Computed values

Lu3Pd2Ga9 (space group Immm) (r2SCAN structure, axes a < b < c) was studied in LAK, where its specific Sharvin conductance, (111) plane equals 0.217 ×10¹⁵ S/m².
Within r2SCAN meta-GGA, wurtzite ZnO doped with 8.33% Cd on the cation sites (stress-free, one quasi-random Zn44Cd4O48 cell) (remark: not checked against measurements) is found to have a thickness-mode electromechanical coupling coefficient kt² of 8.5 %.
A cobalt-for-aluminum substitution in α-alumina (space group R-3c) (in its lowest form at each charge) was studied in HSE06 hybrid DFT (remark: not checked against measurements), where its relaxation volume at charge +1, Fermi level at the top of the valence band equals -0.1 Å3 and its charge-state +1 relaxation volume, Fermi level pinned to the conduction band edge equals 8.2 Å3.
Within r2SCAN+rVV10, Ca-doped rocksalt Al0.67Sc0.33N with 12.5% cation substitution and charge-compensating vacancies on 4.17% of the nitrogen sites (stress-free, one quasi-random Al26Sc16Ca6N46 cell) is found to have an average AIM (Bader) charge of Al of 2.50 e, an average AIM (Bader) charge of Sc of 1.88 e, an average AIM (Bader) charge of Ca of 1.40 e and an average AIM (Bader) charge of N of -2.25 e.
the reaction Hhfac* → hfac* + H* on Ru(0001) (Hhfac: hexafluoroacetylacetone (enol), hfac: hexafluoroacetylacetonate) was studied in rev-vdW-DF2 (remark: not checked against measurements), where its reaction energy for separately adsorbed reactants and products equals -0.47 eV.
Within a collision-limit estimate on ωB97M-V//PBE0-D3(BJ), the gas-phase reaction BiCl2(OH) → BiCl2 + OH (remark: not checked against measurements) is found to have a maximum possible log10 k∞ at 200 °C, k∞ in s⁻¹ of -15.5, a maximum possible log10 k∞ at 300 °C, k∞ in s⁻¹ of -9.8 and a maximum possible log10 k∞ at 400 °C, k∞ in s⁻¹ of -5.8.
perovskite BaTiO3 with 4 Hf for Ti in 8 formula units (one quasi-random cell, stress-free, space group Cc, pseudocubic axes a ≤ b ≤ c) was studied in PBEsol on r2SCAN+rVV10 geometries (remark: not checked against measurements), where its ⟨Z*_aa⟩ of Ba equals 2.77 e, its mean Born effective charge Z*_bb of Ba equals 2.78 e, its mean Ba Born charge Z* parallel to the c axis equals 2.78 e, its ⟨Z*_aa⟩ of Ti equals 5.85 e, its mean Born effective charge Z*_bb of Ti equals 5.72 e and its mean Ti Born charge Z* parallel to the c axis equals 5.72 e.
[Co(CH4N2S)(H2O)5]2+ in water (octahedral, quartet, ligand bound by 1 S; ligand, in any protonation state: thiourea) was studied in B3LYP-D4/C-PCM with no outer waters, where its O-H bond distance (most positive H) equals 0.972 Å, its zero-point vibrational energy equals 487.3 kJ/mol and its CN(Co) equals 6.
A Ga atom (bonded to 4 O; 3.76 Å from the defect) at an O vacancy (charge +2; the missing O was bonded to 2 In and 1 Ga; nearest metals Ga at 2.0 Å, In at 2.4 Å, Zn at 2.8 Å, Ga at 2.8 Å and In at 2.8 Å) in low-density amorphous structure of InGaZnO4 at 4.75 grams per cubic centimetre was studied in LAK on r2SCAN geometries (remark: such values missed their lab check; a learned potential made the glass; includes a lasting rearrangement of the glass), where its gallium-71 quadrupolar coupling C_Q equals 19.7 MHz.
Within r2SCAN with HSE06 band edges, an yttrium-for-silicon substitution in α-silicon nitride (on the 6c site with 4 N neighbours at a mean 1.74 Å) (remark: the carriers may be the host's own; a charge may not be stable; less sure for a partly filled d or f shell; the host's gap may be too narrow; this method missed its lab check) is found to have an ε(0/+2) − E_v of 0.30 eV and an E_c − ε(0/+2) of 5.83 eV.
Within PBEsol on rescaled r2SCAN geometries (VASP), substitutional Ga solute on the Ge site at a coherent (111) twin boundary in germanium (Ge) (space group Fd-3m) (charge -1, relative to its site in the bulk) (remark: not checked against measurements) is found to have an E_seg (hexagonal stacking, 1.2 Å from the fault midplane) of 0.017 eV, a segregation energy in a cubic-stacked layer 2.1 Å from the fault centre of 0.019 eV and a segregation energy in a cubic-stacked layer 4.5 Å from the fault centre of 0.000 eV.
V_O + Cl near the interface of a-HfO2 on a-In2O3 (2.0 Å into the amorphous HfO2 from interface 1) was studied in HISS (remark: one site in one model; a metastable level in HSE06; includes a wider rearrangement of the stack; the same calculation in HSE06 missed its lab check), where its trap energy E_T − E_V for the +3/+2 transition, with respect to the a-In2O3 valence band equals 2.45 eV.